First-principles data

formula & system & method & nearest surface Co distance from adsorbate C [Å] & nearest surface Al distance from adsorbate C [Å] & nearest surface Al distance from adsorbate N [Å] & nearest surface Co distance from adsorbate N [Å] & C–H bond length in the adsorbate [Å] & C–N bond length in the adsorbate [Å] \\
\hline
HCN adsorbed on the I-precovered (2.2 nm⁻²), Al/Co-terminated CoAl(110) surface & slab area 0.91 × 10⁻¹⁴ cm² per cell & rev-vdW-DF2 & 2.01 & 2.19 & 1.87 & 1.99 & 1.10 & 1.31 \\